Simulation summary

CH₃NH₃SnCl₃ (space group Pm, #6) was studied in r2SCAN+rVV10, where its VB1–VB2 splitting equals 2.08 eV.
Ta₄GeSi (space group P4/mcc, #124) was studied in DFT (r2SCAN), where its stiffness matrix element C11 equals 341 GPa, its stiffness matrix element C12 equals 170 GPa, its stiffness matrix element C13 equals 160 GPa, its stiffness matrix element C33 equals 330 GPa, its stiffness matrix element C44 equals 135 GPa and its stiffness matrix element C66 equals 128 GPa.
Sr₂Ge₂Bi (space group P4/mbm, #127) was studied in r2SCAN+rVV10 (remark: metallic, and in good metals electrons carry most of the heat), where its ratio of bulk modulus to shear modulus equals 1.61, its longitudinal elastic wave velocity (vl) equals 3.72 km s⁻¹, its transverse speed of sound equals 2.17 km s⁻¹, its mean acoustic wave velocity equals 2.40 km s⁻¹, its Debye temperature equals 234 K and its minimum lattice thermal conductivity equals 0.48 W/m·K.
CaYPt₄Si₄ (space group P4mm, #99) was studied in DFT (r2SCAN), where its absorption cross section per unit volume of a small sphere in water from 400 to 700 nm equals 25 μm²/μm³ and its absorption cross section per unit volume of a small sphere in water from 700 to 1350 nm equals 5.6 μm²/μm³.